At the r2SCAN level, the Co-H pair (Co on Cu's site and interstitial H) in Cu [Fm-3m] (108-site supercell) shows a distance between the cobalt and hydrogen atoms in the most energetically favorable arrangement found of 1.82 Å.